Calculated properties

ScAu6Bi in P4/mmm, tetragonal, in the unit cell of ScPd6Bi; DFT-PBEsol; density of states N(E) averaged over approximately EF ± 0.2 eV: 0.514 states/eV per atom
LaRu2Zn2C in P4/mmm, tetragonal; r2SCAN+rVV10; density of states N(E) averaged over approximately EF ± 0.2 eV: 0.453 states/eV per atom
Pt3Al5 in C2/m, monoclinic; optPBE-vdW; density of states N(E) averaged over approximately EF ± 0.2 eV: 0.298 states/eV per atom
YNi3Si2 in P6/mmm, hexagonal; DFT-r2SCAN; density of states N(E) averaged over approximately EF ± 0.2 eV: 0.698 states/eV per atom
LaZr2Pb in Cmcm, orthorhombic, in the unit cell of LaZr2Sn; DFT-HSE06; density of states N(E) averaged over approximately EF ± 0.2 eV: 0.615 states/eV per atom
Zr5TaSi4 in P4/m, tetragonal, under biaxial strain of +1.2% in the (001) plane; DFT-PBEsol; density of states N(E) averaged over approximately EF ± 0.2 eV: 0.628 states/eV per atom; strain energy: 4.151 meV atom⁻¹; average of the two in-plane principal stresses (tension taken as positive): 3.120 GPa
Al3BN3Sb in Amm2; OFR2; density of states N(E) averaged over approximately EF ± 0.2 eV: 0.148 states/eV per atom
V2MoCrN4 in P-6m2, hexagonal, in the unit cell of Ta2MoCrN4; DFT-r2SCAN; density of states N(E) averaged over approximately EF ± 0.2 eV: 0.557 states/eV per atom
Zr3SiAs in Cmcm, orthorhombic; DFT-r2SCAN; density of states N(E) averaged over approximately EF ± 0.2 eV: 0.636 states/eV per atom
MoSi2-type Au2Al in I4/mmm; DFT (LDA); density of states N(E) averaged over approximately EF ± 0.2 eV: 0.235 states/eV per atom; average vF: 11.55 10⁵ m/s
Cd2HgS3 in I4/mmm, tetragonal; DFT-PBEsol; density of states N(E) averaged over approximately EF ± 0.2 eV: 0.278 states/eV per atom
Zr2V2C3N in R-3m, rhombohedral, in the unit cell of Ti2V2C3N; optB88-vdW; density of states N(E) averaged over approximately EF ± 0.2 eV: 0.396 states/eV per atom